DFT results

amorphous SiO2 with 4.1 OH per 100 Å² of surface, (2,4-dimethylpentadienyl)(ethylcyclopentadienyl)ruthenium adsorbed on a full inhibitor layer of bis(dimethylamino)dimethylsilane (bound by SiMe2(NMe2)2 + H* → SiC4H12N* + C2H7N; 2.1 per nm²), slab cell with a surface area of 1.45 nm² by r2SCAN+rVV10 (remark: one patch of a glass that a learned potential made; the slab has a lower form) -> shortest adsorbate–surface H–Si distance (H of the adsorbate, Si of the surface) 3.07 Å, Δz of the precursor's Ru from the undisturbed layer's top heavy atom, positive above it 1.3 Å, Bader charge of the adsorbate 0.00 e